Crystal  Case  Functional  Remark  Result
Ga vacancy holding 2 added H near the Al2O3-on-GaN(0001) interface  3.4 Å into the GaN from interface 1, the Ga face, (0001), of GaN against Al2O3  HSE06  one site in one model; this method missed its lab check  isotropic HFCC (14N) of the atom with the largest spin population, charge state +2 27.0 MHz
N_O defect near the interface between amorphous Al2O3 and the amorphous InGaZnO4 beneath it  0.4 Å into the amorphous Al2O3 from interface 2, at a site bonded to 2 Al + 2 In  HSE06  one site in one model; this method missed its lab check  isotropic HFCC (14N) of the atom with the largest spin population, charge state 0 21.2 MHz
N on O's site near the interface of SiO2 on the polar faces of Al0.25Ga0.75N  2.1 Å into the amorphous SiO2 from interface 2, the N face, (000-1), of Al0.25Ga0.75N against SiO2, at a site bonded to 1 Ga + 1 Si  HSE06  one site in one model; this method missed its lab check  isotropic HFCC (14N) of the atom with the largest spin population, charge state +2 44.5 MHz